Calculated properties

compound & space group & expt. & method & remark & net magnetization [μB/atom] \\
\hline
murchisite (Cr5S6) & P-31c & saturation moment per atom = 0.05 μB (ordered NiAs type, maximum value, in ferrimagnetic state above 158 K) & HSE & not the ground state & 1.64 \\